Within r²SCAN+rVV10, NaGaSb4 (Pnma) (temperature: 300) is found to have a maximum directional lattice thermal conductivity at 300 K from the Boltzmann transport equation with r2SCAN of 1.50 W m-1 K-1, a Tr(κL)/3 of the isotopically pure material at 300 K (BTE, r2SCAN functional) of 0.80 W m-1 K-1, a τ_4ph⁻¹/τ_tot⁻¹ for heat-carrying modes (r2SCAN-BTE, T = 300 K) of 17.4 %, a mean free path above which phonons carry half of the heat at 300 K (Boltzmann transport, r²SCAN) of 8.0 nm, a lattice thermal conductivity κa at 300 K from r2SCAN BTE calculations of 0.47 W m-1 K-1 and a lattice contribution to the thermal conductivity along b at 300 K (Boltzmann transport, r2SCAN meta-GGA) of 1.50 W m-1 K-1.

Within r2SCAN, ZnGa2ON2 (P3m1) (temperature: 300) is found to have a maximum directional lattice thermal conductivity at 300 K from the Boltzmann transport equation with r2SCAN of 52.19 W m-1 K-1, a Tr(κL)/3 of the isotopically pure material at 300 K (BTE, r2SCAN functional) of 48.64 W m-1 K-1, a τ_4ph⁻¹/τ_tot⁻¹ for heat-carrying modes (r2SCAN-BTE, T = 300 K) of 7.5 %, a mean free path above which phonons carry half of the heat at 300 K (Boltzmann transport, r²SCAN) of 84.4 nm, a lattice thermal conductivity κa at 300 K from r2SCAN BTE calculations of 52.19 W m-1 K-1 and a lattice contribution to the thermal conductivity along b at 300 K (Boltzmann transport, r2SCAN meta-GGA) of 52.19 W m-1 K-1.

Zn2InNS2 (Cmc2_1) (temperature: 300) was studied in r²SCAN+rVV10, where its maximum directional lattice thermal conductivity at 300 K from the Boltzmann transport equation with r2SCAN equals 15.77 W m-1 K-1, its Tr(κL)/3 of the isotopically pure material at 300 K (BTE, r2SCAN functional) equals 15.38 W m-1 K-1, its τ_4ph⁻¹/τ_tot⁻¹ for heat-carrying modes (r2SCAN-BTE, T = 300 K) equals 11.0 %, its mean free path above which phonons carry half of the heat at 300 K (Boltzmann transport, r²SCAN) equals 234.8 nm, its lattice thermal conductivity κa at 300 K from r2SCAN BTE calculations equals 14.11 W m-1 K-1 and its lattice contribution to the thermal conductivity along b at 300 K (Boltzmann transport, r2SCAN meta-GGA) equals 15.07 W m-1 K-1.

WMoS4 (P-6m2) (temperature: 300) was studied in r²SCAN+rVV10, where its maximum directional lattice thermal conductivity at 300 K from the Boltzmann transport equation with r2SCAN equals 144.58 W m-1 K-1, its Tr(κL)/3 of the isotopically pure material at 300 K (BTE, r2SCAN functional) equals 123.88 W m-1 K-1, its τ_4ph⁻¹/τ_tot⁻¹ for heat-carrying modes (r2SCAN-BTE, T = 300 K) equals 3.2 %, its mean free path above which phonons carry half of the heat at 300 K (Boltzmann transport, r²SCAN) equals 276.8 nm, its lattice thermal conductivity κa at 300 K from r2SCAN BTE calculations equals 144.58 W m-1 K-1 and its lattice contribution to the thermal conductivity along b at 300 K (Boltzmann transport, r2SCAN meta-GGA) equals 144.58 W m-1 K-1.

Within r²SCAN+rVV10, PdGeS (P213) (temperature: 300) is found to have a maximum directional lattice thermal conductivity at 300 K from the Boltzmann transport equation with r2SCAN of 19.95 W m-1 K-1, a Tr(κL)/3 of the isotopically pure material at 300 K (BTE, r2SCAN functional) of 21.14 W m-1 K-1, a τ_4ph⁻¹/τ_tot⁻¹ for heat-carrying modes (r2SCAN-BTE, T = 300 K) of 3.0 %, a mean free path above which phonons carry half of the heat at 300 K (Boltzmann transport, r²SCAN) of 122.0 nm, a lattice thermal conductivity κa at 300 K from r2SCAN BTE calculations of 19.95 W m-1 K-1 and a lattice contribution to the thermal conductivity along b at 300 K (Boltzmann transport, r2SCAN meta-GGA) of 19.95 W m-1 K-1.

Within r2SCAN, CaSO4 (I4_1/amd) (temperature: 300) is found to have a maximum directional lattice thermal conductivity at 300 K from the Boltzmann transport equation with r2SCAN of 9.97 W m-1 K-1, a Tr(κL)/3 of the isotopically pure material at 300 K (BTE, r2SCAN functional) of 7.18 W m-1 K-1, a τ_4ph⁻¹/τ_tot⁻¹ for heat-carrying modes (r2SCAN-BTE, T = 300 K) of 14.6 %, a mean free path above which phonons carry half of the heat at 300 K (Boltzmann transport, r²SCAN) of 16.1 nm, a lattice thermal conductivity κa at 300 K from r2SCAN BTE calculations of 5.66 W m-1 K-1 and a lattice contribution to the thermal conductivity along b at 300 K (Boltzmann transport, r2SCAN meta-GGA) of 5.66 W m-1 K-1. Measurements on CaSO4 (anhydrite, Cmcm) find a thermal conductivity of 4.8 W/(m K) (approximate value for rock-forming mineral).

HfSnO4 (P2/c) was studied in r2SCAN, where its maximum directional lattice thermal conductivity at 300 K from the Boltzmann transport equation with r2SCAN equals 18.18 W m-1 K-1.

Within r²SCAN+rVV10, AgAl3As2Te2 (P-4m2) (temperature: 300) is found to have a maximum directional lattice thermal conductivity at 300 K from the Boltzmann transport equation with r2SCAN of 3.65 W m-1 K-1, a Tr(κL)/3 of the isotopically pure material at 300 K (BTE, r2SCAN functional) of 2.80 W m-1 K-1, a τ_4ph⁻¹/τ_tot⁻¹ for heat-carrying modes (r2SCAN-BTE, T = 300 K) of 22.4 %, a mean free path above which phonons carry half of the heat at 300 K (Boltzmann transport, r²SCAN) of 15.7 nm, a lattice thermal conductivity κa at 300 K from r2SCAN BTE calculations of 3.65 W m-1 K-1 and a lattice contribution to the thermal conductivity along b at 300 K (Boltzmann transport, r2SCAN meta-GGA) of 3.65 W m-1 K-1.